Calculated properties

cubic antiperovskite Mg3AsN by HSE06, on the structure from HSEsol -> electronic permittivity in HSE06 8.52
HgB2S4 in I-4 by HSE06, on the structure from r2SCAN+rVV10 -> electronic permittivity in HSE06 6.60
HgNa2O2 in I4/mmm by HSE06, on the structure from r2SCAN -> electronic permittivity in HSE06 3.26
Be4ZnMgN4 in R3m by HSE06, on the structure from HSEsol -> electronic permittivity in HSE06 4.75